We ran r2SCAN+D3(BJ) on a Br dopant on a S site in trigonal SnHfSSe$_{3}$ (P3m1) (1 of 4 replaced) and found that its substitutional energy is 0.0 eV.